1. monoclinic CoCu4In6Ir (space group C2/m, #12): GGA-PBEsol isotropic aggregate V_S 1.631 km/s, θ_D from elastic constants 218.0 K
2. monoclinic Ag2BaSb2Se6Sr (space group Pm, #6): PET-OMat-S+D3(BJ) (machine-learned potential) isotropic aggregate V_S 1.655 km/s, θ_D from elastic constants 185.5 K
3. InGa2B2N5 (space group P1): PET-OMat-S (machine-learned potential) isotropic aggregate V_S 4.642 km/s, θ_D from elastic constants 718.2 K
4. tetragonal Ag3AuRh2Zn6 (space group I4mm, #107): r²SCAN isotropic aggregate V_S 2.062 km/s, θ_D from elastic constants 280.9 K
5. hexagonal AsCsNaRb (space group P6_3mc, #186): GGA-PBEsol isotropic aggregate V_S 1.462 km/s, θ_D from elastic constants 145.1 K
6. orthorhombic Sc4SeTe (space group Cmcm, #63): PET-OMat-S (machine-learned potential) isotropic aggregate V_S 2.783 km/s, θ_D from elastic constants 332.4 K
7. Sc6PtSeS (space group P-6): SevenNet-0 (machine-learned potential) isotropic aggregate V_S 2.401 km/s, θ_D from elastic constants 299.2 K
8. monoclinic Ba4GeMg4Si3 (space group Pm, #6): GGA-PBEsol isotropic aggregate V_S 2.450 km/s, θ_D from elastic constants 269.3 K
9. Gd3Ni3AlGa2 (space group Amm2): SevenNet-0 (machine-learned potential) isotropic aggregate V_S 1.626 km/s, θ_D from elastic constants 207.4 K
10. orthorhombic Ga2InO6Sc (space group Imm2, #44): MACE-MPA-0 (machine-learned potential) isotropic aggregate V_S 3.583 km/s, θ_D from elastic constants 525.6 K
11. monoclinic AgBiSe3Sr (space group P2_1/m, #11): GGA-PBEsol isotropic aggregate V_S 1.794 km/s, θ_D from elastic constants 199.9 K
12. monoclinic CdS5SeZn5 (space group P2, #3): PET-OMAD-S (machine-learned potential) isotropic aggregate V_S 2.537 km/s, θ_D from elastic constants 308.6 K
13. monoclinic Co4CuFePd5Pt (space group Pm, #6): MACE-MPA-0 (machine-learned potential) isotropic aggregate V_S 2.717 km/s, θ_D from elastic constants 378.4 K
14. orthorhombic Hf2Ir6Sc3Zr (space group Cmmm, #65): PET-OMat-S (machine-learned potential) isotropic aggregate V_S 2.202 km/s, θ_D from elastic constants 283.6 K
15. Co2PtPd (space group P4/nmm): GGA-PBEsol isotropic aggregate V_S 2.872 km/s, θ_D from elastic constants 408.1 K
16. monoclinic AlAuSSe (space group Cm, #8): HISS isotropic aggregate V_S 2.135 km/s, θ_D from elastic constants 259.0 K
17. monoclinic In3LaSe6Y2 (space group C2/m, #12): PET-OMAD-S (machine-learned potential) isotropic aggregate V_S 1.807 km/s, θ_D from elastic constants 197.6 K
18. trigonal N6S2TeZr6 (space group P-31m, #162): GGA-PBEsol isotropic aggregate V_S 3.636 km/s, θ_D from elastic constants 489.2 K
19. La3Pd2Pt2Ga4 (space group Immm): PET-MAD-S 1.6 (machine-learned potential) isotropic aggregate V_S 1.309 km/s, θ_D from elastic constants 159.0 K
20. triclinic AgCu3S8Sn2Zn2 (space group P1, #1): PET-OMat-S (machine-learned potential) isotropic aggregate V_S 2.239 km/s, θ_D from elastic constants 270.2 K
21. monoclinic AgLiO4Sb2 (space group Pm, #6): SevenNet-l3i5 (machine-learned potential) (remark: doubtful: it relaxed to a cell whose proportions differ from the given one's by over 8%) isotropic aggregate V_S 1.340 km/s, θ_D from elastic constants 171.8 K
22. orthorhombic In2LuOSc2Y (space group Cmcm, #63): SevenNet-0 (machine-learned potential) isotropic aggregate V_S 1.856 km/s, θ_D from elastic constants 220.1 K
23. HfNbAg2Ge4 (space group Imma): PET-OMat-S (machine-learned potential) isotropic aggregate V_S 2.211 km/s, θ_D from elastic constants 283.1 K
24. orthorhombic As2HfTi2Zr (space group Cmcm, #63): PET-OMAD-S (machine-learned potential) isotropic aggregate V_S 2.687 km/s, θ_D from elastic constants 347.3 K
25. orthorhombic BaLaSr2Zn (space group Cmcm, #63): SevenNet-l3i5 (machine-learned potential) isotropic aggregate V_S 1.571 km/s, θ_D from elastic constants 148.3 K
26. Rb2Li2Zn2Te3S (space group C2): MACE-MPA-0 (machine-learned potential) isotropic aggregate V_S 1.546 km/s, θ_D from elastic constants 166.2 K
27. monoclinic AlNbO4 (space group C2/c, #15): GGA-PBEsol isotropic aggregate V_S 4.265 km/s, θ_D from elastic constants 673.5 K
28. orthorhombic Co4NiRh3Ru4 (space group Fmm2, #42): MACE-MPA-0 (machine-learned potential) isotropic aggregate V_S 3.436 km/s, θ_D from elastic constants 485.4 K
29. orthorhombic GeMg5O8Zn (space group Immm, #71): GGA-PBEsol isotropic aggregate V_S 4.747 km/s, θ_D from elastic constants 727.9 K
30. triclinic La4S5SeTe2 (space group P1, #1): PET-OMAD-S (machine-learned potential) isotropic aggregate V_S 1.782 km/s, θ_D from elastic constants 202.4 K
31. orthorhombic Cs2Pt3Te4 (space group Fmmm, #69): GGA-PBEsol isotropic aggregate V_S 0.963 km/s, θ_D from elastic constants 100.3 K
32. orthorhombic HgMg3Te4 (space group Pmm2, #25): GGA-PBEsol isotropic aggregate V_S 1.580 km/s, θ_D from elastic constants 164.0 K